First-principles data

Calculations on a pair made of Si incorporated on the Zr sublattice and Si incorporated on the Zr sublattice (Si_Zr–Si_Zr) in baddeleyite (zirconium dioxide) (charge -1, spin 1/2, about C1 symmetry, nucleus: Zr with 7 O at 2.02 to 2.29 Å, 3.26 Å from the atom with the most spin) with hybrid DFT (HSE06) (remark: hardly checked against measurements for such a metal; this charge is never the stable one; much of the isotropic part may be the PAW potential's error; the isotropic part is numerically unsure by about 3 MHz; the orbital term is left out, and may be large; the isotropic part lacks core polarization) yield an A(⁹¹Zr) principal value (smallest in magnitude) of 12.9 MHz, an A(⁹¹Zr) principal value (middle in magnitude) of 20.3 MHz and a ⁹¹Zr principal hyperfine coupling constant of largest magnitude of 26.0 MHz.

Calculations on a pair made of W incorporated on the Hf sublattice and Y incorporated on the Zr sublattice (W_Hf–Y_Zr) in HZO (Pc, monoclinic) (polar orthorhombic phase, Hf and Zr in alternate (001) planes, charge -1, spin 1, about C1 symmetry, nucleus: Zr with 7 O at 2.04 to 2.25 Å, 3.44 Å from the atom with the most spin) with hybrid DFT (HSE06) (remark: hardly checked against measurements for such a metal; the isotropic part is numerically unsure by about 3 MHz; the isotropic part lacks core polarization) yield an A(⁹¹Zr) principal value (smallest in magnitude) of -5.80 MHz, an A(⁹¹Zr) principal value (middle in magnitude) of -6.38 MHz and a ⁹¹Zr principal hyperfine coupling constant of largest magnitude of -7.11 MHz.

With hybrid DFT (HSE06), we obtain for a pair made of Hf incorporated on the La sublattice and Zr incorporated on the La sublattice (Hf_La–Zr_La) in hexagonal lanthana (P-3m1, trigonal) (charge +1, spin 1/2, about Cs symmetry, nucleus: Zr with 5 O at 2.05 to 2.16 Å, part of the defect and with the most spin) (remark: this charge is never the stable one; the isotropic part is numerically unsure by about 3 MHz; the isotropic part lacks core polarization) an A(⁹¹Zr) principal value (smallest in magnitude) of 2.24 MHz, an A(⁹¹Zr) principal value (middle in magnitude) of 2.66 MHz and a ⁹¹Zr principal hyperfine coupling constant of largest magnitude of -19.6 MHz.

With hybrid DFT (HSE06), we obtain for a pair made of La incorporated on the Zr sublattice and an O-site vacancy (La_Zr–V_O) in zircon-type ZrSiO4 (charge 0, spin 1/2, about Cs symmetry, nucleus: Zr with 7 O at 2.06 to 2.26 Å, 3.17 Å from the atom with the most spin) (remark: this charge is never the stable one; the isotropic part is numerically unsure by about 3 MHz; the isotropic part lacks core polarization) an A(⁹¹Zr) principal value (smallest in magnitude) of -1.32 MHz, an A(⁹¹Zr) principal value (middle in magnitude) of 6.56 MHz and a ⁹¹Zr principal hyperfine coupling constant of largest magnitude of 7.33 MHz.